DFT results

Q: What does hybrid DFT (HSE06) give for the (Ga_Si + P_Si) complex in α-quartz SiO₂ in P3₂21 (charge -1, spin 1/2, about C1 symmetry, nucleus: O with 1 Si at 1.61 Å and 1 P at 1.70 Å, 1.7 Å from the atom with the most spin) (remark: this charge is never the stable one)?
A: The isotropic ¹⁷O hyperfine coupling a is -157 MHz, the axial ¹⁷O hyperfine coupling b (A∥ = a + 2b) is -27.6 MHz, the quadrupole coupling eQVzz/h of ¹⁷O is -5.88 MHz, the field-gradient asymmetry η is 0.60, the net spin on the atom (in its Voronoi cell) is 0.174 electrons and the net s spin on the atom (in its PAW sphere) is 0.018 electrons.

Q: What does DD-PBE0 on HSE06 geometries give for a C_O center in m-HfO₂ (charge -1, spin 1/2, on the O site with 4 Hf at a mean 2.20 Å, about C1 symmetry, nucleus: O with 4 Hf at 2.15 to 2.22 Å, 2.69 Å from the atom with the most spin) (remark: this charge is never the stable one)?
A: The isotropic ¹⁷O hyperfine coupling a is -9.61 MHz, the axial ¹⁷O hyperfine coupling b (A∥ = a + 2b) is -4.86 MHz, the quadrupole coupling eQVzz/h of ¹⁷O is -0.73 MHz and the net spin on the atom (in its Voronoi cell) is 0.030 electrons.